Computed values

r²SCAN+rVV10 predicts that the reaction GeH4(g) → GeH3* + H* (dissociative adsorption; GeH3 goes to the Ga atom and H to the P atom) at two bonded surface atoms (bare Ga and bare P) on GaP(110) (clean surface) (periodic cell with a 1.25 nm² cross section) has a TS bond length of the new Ge-Ga bond of 2.63 angstrom, a TS bond length of the new H-P bond of 1.76 angstrom, a TS bond length of the scissile Ge-H bond of 1.96 angstrom and a saddle-point imaginary-mode frequency (lower bound) of 767 cm⁻¹.